Calculated properties

HISS gives a Si dangling bond (backed by three Si, a centre of the Pb family) near the interface of SiO2/Si(110) interface (model 2) (2.2 Å into the Si from interface 2, Fermi level at the VBM of Si, against H2 molecules) (remark: one site in one model; not checked against measurements) a formation energy from the H-passivated site (charge +1) of 0.91 eV, a formation energy from the H-passivated site (charge 0) of 1.23 eV and a formation energy from the H-passivated site (charge -1) of 2.40 eV.